{"compound": "Mg2TiGeN4", "space_group": "Pmn21", "system": "electrons in the conduction band", "method": "HSE06 with spin–orbit coupling", "thermopower S with 1e+18 carriers/cm³ at 300 K [μV K⁻¹]": -545, "thermopower S with 1e+19 carriers/cm³ at 300 K [μV K⁻¹]": -348, "thermopower S with 1e+20 carriers/cm³ at 300 K [μV K⁻¹]": -160, "thermopower S with 1e+21 carriers/cm³ at 300 K [μV K⁻¹]": -44}
{"compound": "scheelite-type scandium orthovanadate", "method": "DFT (r2SCAN)", "axial strain ε_a (%) at a volume strain of 1%": 0.25, "per cent change in c-axis length for a unit-cell volume change of 1 per cent": 0.49}
{"compound": "hexagonal Ni3In", "system": "at a temperature of 300 K", "method": "DFT (r2SCAN)", "3rd-order/2nd-order force ratio in percent for thermal displacements with classical statistics": 18, "percent 4-phonon contribution to τ⁻¹ of heat-carrying phonons": 7, "percentage of κ_lat carried by phonon coherences": 5}
{"compound": "CaTiN2", "space_group": "Pmmn", "system": "p-type conduction", "method": "r2SCAN with spin–orbit coupling", "remark": "The undoped crystal's own electrons and holes change the coefficient by 10 μV/K or more up to 10¹⁸ per cm³ at 900 K, and the second set's often at heavier doping and lower temperature too. Those values hang on the gap, and on giving electrons and holes the same relaxation time. r2SCAN usually makes a gap too narrow. HSE06 gives these bands a gap of 1.84 eV", "largest ratio of power factor to scattering time at 300 K with a thermopower of at least 100 μV/K in magnitude [×10¹⁰ W/(m K² s)]": 9.1}
{"compound": "ordered Mg0.75Hg0.25Te", "space_group": "P-43m", "method": "HSE06 with spin–orbit coupling", "S_undoped(900 K) with DOS scattering [μV K⁻¹]": -938}
{"compound": "YInSeS", "space_group": "P-6m2", "system": "electrons in the conduction band", "method": "r2SCAN with spin–orbit coupling", "remark": "The undoped crystal's own electrons and holes change the coefficient by 10 μV/K or more up to 10¹⁸ per cm³ at 900 K, and the second set's often at heavier doping and lower temperature too. Those values hang on the gap, and on giving electrons and holes the same relaxation time. r2SCAN usually makes a gap too narrow. HSE06 gives these bands a gap of 1.16 eV", "largest ratio of power factor to scattering time at 300 K with a thermopower of at least 100 μV/K in magnitude [×10¹⁰ W/(m K² s)]": 10}
{"compound": "Ca4SnS5", "space_group": "I4/mmm", "method": "DFT (r2SCAN)", "remark": "has imaginary modes", "softest phonon mode frequency (negative if unstable) [cm-1]": -112, "phonon cutoff frequency [cm-1]": 338, "highest LO phonon frequency at Γ [cm-1]": 338}
{"compound": "BiCrTiO6", "space_group": "P42nm", "method": "r2SCAN+U", "rms atomic displacement of bismuth per Cartesian direction at 0 K [Å]": 0.027, "rms atomic displacement of chromium per Cartesian direction at 0 K [Å]": 0.036, "rms atomic displacement of titanium per Cartesian direction at 0 K [Å]": 0.040, "rms atomic displacement of oxygen per Cartesian direction at 0 K [Å]": 0.054}
{"compound": "BaAgPdF6", "space_group": "P1", "method": "r2SCAN and HSE06", "remark": "signs depend on the cell's orientation", "d11 coefficient [pC/N]": 2.5, "d12 coefficient [pC/N]": -3.9, "d13 coefficient [pC/N]": -1.9, "d14 coefficient [pC/N]": 0.9, "d15 coefficient [pC/N]": 2.7, "d16 coefficient [pC/N]": 5.2}
{"compound": "Ag2SiSe3", "space_group": "Cc", "method": "r2SCAN and r2SCAN+rVV10", "remark": "signs depend on the cell's orientation", "Pockels tensor component r11 [pm/V]": 5.48, "Pockels tensor component r21 [pm/V]": -2.70, "Pockels tensor component r62 [pm/V]": -2.35, "Pockels tensor component r23 [pm/V]": 1.75, "Pockels tensor component r42 [pm/V]": 1.54, "Pockels tensor component r31 [pm/V]": -1.22}
{"compound": "ZnSiP", "space_group": "C2/m", "system": "electrons in the conduction band", "method": "r2SCAN with spin–orbit coupling", "remark": "The undoped crystal's own electrons and holes change the coefficient by 10 μV/K or more up to 10¹⁹ per cm³ at 300 K, up to 10¹⁹ at 600 K and up to 10²⁰ at 900 K, and the second set's often at heavier doping and lower temperature too. Those values hang on the overlap, and on giving electrons and holes the same relaxation time. r2SCAN can close a real gap. HSE06 gives these bands a gap of 0.37 eV", "maximum S²σ/τ at 300 K [×10¹⁰ W/(m K² s)]": 18, "maximum S²σ/τ at 600 K [×10¹⁰ W/(m K² s)]": 53, "maximum S²σ/τ at 900 K [×10¹⁰ W/(m K² s)]": 90}
{"compound": "Ba6ZrS8", "space_group": "Fm-3m", "system": "p-type conduction", "method": "HSE06 with spin–orbit coupling", "thermopower S with 1e+18 carriers/cm³ at 600 K [μV K⁻¹]": 753, "thermopower S with 1e+19 carriers/cm³ at 600 K [μV K⁻¹]": 555, "thermopower S with 1e+20 carriers/cm³ at 600 K [μV K⁻¹]": 358, "thermopower S with 1e+21 carriers/cm³ at 600 K [μV K⁻¹]": 168}